Computed values

rev-vdW-DF2 predicts that atomically adsorbed oxygen on CO-covered Mo3Si(110) (Si-terminated, initial CO coverage 3.0/nm²) (slab cell with a surface area of 1.35 nm²) has a shortest bond from adsorbate O to surface Si of 1.69 Å and a shortest bond from adsorbate O to surface Mo of 2.15 Å.

rev-vdW-DF2 predicts that atomic O adsorbed on Ru/Si-terminated CsCl-type RuSi(110) precovered with 6.2 CO per nm² (slab cell with a surface area of 0.97 nm²) has a shortest bond from adsorbate O to surface Si of 1.78 Å.